DFT results

Q: What does r2SCAN+rVV10 give for BaPtAgSb2 [P4/nmm]?
A: The unscreened Drude ħω_p is 3.87 eV, the minimum unscreened plasma energy over polarizations is 2.68 eV, the first (lowest) plasmon energy is 11.97 eV, the fraction of incident sunlight absorbed by an opaque specimen is 49 %, the VLT (10 nm film) is 43 % and the bandwidth of hyperbolic dispersion is 0.00 eV.

Q: What does HSE06 give for RbTcI6 [C2/m]?
A: The calculated E_gap is 0.0 eV.

Task: estimate the r2SCAN result for tin-119 Mössbauer spectra of ScNb6Sn6 [P6/mmm].
Answer: average isomer shift relative to CaSnO3 or SnO2 1.80 mm/s

Q: What does r2SCAN give for Ho2Ru2O7 [Fd-3m]?
A: The density-of-states mass of conduction electrons is 1.2 m0, the N_c at 300 K is 3.2e+19 cm^-3, the gap to the next-higher conduction band in the same spin channel is 0.27 eV, the m_h* is 2.0 m0, the hole density-of-states effective mass is 1.9 m0 and the effective density of states in the valence band at 300 K is 6.6e+19 cm^-3.

Q: What does r2SCAN+rVV10 give for BaRhAgSb2 [P4/nmm]?
A: The DOS at E_F with SOC is 0.37 per eV per atom.

Task: estimate the r2SCAN+rVV10 result for Ba2SnTe2S2 [P21/m].
Answer: Pugh's ratio B/G 1.91, v_l 3.19 km s⁻¹, S-wave velocity V_S 1.77 km s⁻¹, mean acoustic wave velocity 1.98 km s⁻¹, Debye temperature (Θ_D) 183 K and κ_L,min 0.36 W/mK

Task: estimate the r2SCAN result for Zr4C2SbP [P-6m2].
Answer: average Bader charge of Zr 1.74 e, average Bader charge of C -2.17 e, average Bader charge of Sb -1.06 e and average Bader charge of P -1.58 e

Task: estimate the r2SCAN result for YMgPt6 [P4/mmm].
Answer: number of 4d electrons per yttrium atom in filled states 2.3, centre of gravity of the occupied Y 4d states with respect to the Fermi energy -3.32 eV, number of 5d electrons per platinum atom in filled states 9.0 and centre of gravity of the occupied Pt 5d states with respect to the Fermi energy -3.16 eV